Computed values

crystal & symmetry & theory & remark & ΔHf [eV/atom] \\
\hline
TaMoN2 & #51 & TM & - & -0.74 \\
ZnSnO2 & Pmmn & GGA-PBEsol & - & -1.12 \\
MgZn3Se2Te2 & #65 & GGA-PBEsol & - & -0.39 \\
YInCu2Te4 & #10 & MACE-MPA-0+D3(BJ) (machine-learned potential) & - & -0.44 \\
Ba2PdAg3Ga4 & P-4m2 & PET-OMat-S (machine-learned potential) & - & -0.37 \\
GaAl3P3As & #160 & LDA & - & -0.52 \\
YCdAsO & #129 & MACE-MPA-0 (machine-learned potential) & - & -1.75 \\
CaYLi2Pb2 & #164 & HSE & - & -0.60 \\
LaSiO & #166 & r²SCAN & - & -2.34 \\
Ga5AlP2Sb4 & #5 & OFR2 & doubtful: it includes the strain energy of another functional's geometry & -0.26 \\
Fe7Al & #139 & MACE-MPA-0 (machine-learned potential) & - & -0.10 \\
CdSnSSe & #25 & LDA & doubtful: it includes the strain energy of another functional's geometry & -0.37 \\